{"formula": "Pt(MeCp)(CH3)3 adsorbed on Si-terminated PtSi(011) (axes b < a < c) precovered with 3.8 N(CH3)2 per nm²", "case": "1.58 nm² cell", "xc": "rev-vdW-DF2", "d_max(Pt-C) within the adsorbate [Å]": 2.37, "longest carbon-carbon bond length in the adsorbate [Å]": 1.49}